DFT results

Crystal	Symmetry	Case	Method	Substitution energy [eV]
intermetallic Au4Hf2ZrSn4	Fmm2	substitutional In impurity at the Sn site (site 1 of 2), site fraction 1/12	PET-MAD-S 1.6 (machine-learned potential)	0.18
EuMg2Sb2 (europium magnesium antimonide)	P-3m1	substitutional Y impurity at the Eu site, site fraction 1/6	GGA-PBEsol	0.64